Q: What does DFT (r2SCAN) give for rhombohedral Zn₃InGaSe₆ (R3m) (remark: doubtful: the cells may differ in a second way, such as a distortion that only some of them made, so their differences needn't come from the stated change)?
A: The formation energy is -0.71 eV/atom.